Simulation summary

PBEsol on HSE06 geometries run on m-hafnium oxide, Nb–S complex (NbHf–SO), charge 0, spin 1/2, on the O site with 3 Hf at a mean 2.08 Å, about C1 symmetry, nucleus: O with 2 Hf at 2.07 to 2.08 Å and 1 Nb at 2.09 Å, 2.09 Å from the atom with the most spin (remark: the sign means little, as η is near 1) finished: CQ(¹⁷O) = 2.00 MHz
r2SCAN on r2SCAN+rVV10 geometries run on α-cristobalite SiO2(101) with 4.9 single silanols per nm², N atom (in C8H23N4Ta; bonded to 2 C and Ta; accepting an H bond from O; one of 3 alike) of the adsorbed product of the step O-Ta(NMe2)4* + H → O-Ta(NMe2)3(NMeCH2)* + H2 (earlier: Ta(NMe2)5 binds at O-H and loses NMe2 as HNMe2), coverage 0.61 per nm² (remark: the product may have lower forms) finished: atoms-in-molecules (AIM) charge on N in the ground state = -1.28 e, QTAIM charge of N in the presence of the core hole, including the hole's charge = -1.19 e, Bader electron gain ΔN of the adsorbate in response to core ionization (overestimates the transferred charge) = 0.12, peak-to-peak variation of the initial-state nitrogen 1s shift among like atoms = 0.27 eV
r2SCAN+rVV10 run on OH-terminated α-Al2O3(0001) with 15.3 bridging OH nm⁻², band of the bend of OH bonded to two Al (the highest in wavenumber of 3 such; one mode per cell) at the reacting site before the step O-SiMe3* + Al2Me6 → O-Al2Me5* + SiMe4 (earlier: SiMe3(NMe2) binds at O-H and loses NMe2 as HNMe2), cell area 1.4 nm² (remark: not checked against measurements) finished: infrared intensity per cell for polarization perpendicular to the surface = 66 km/mol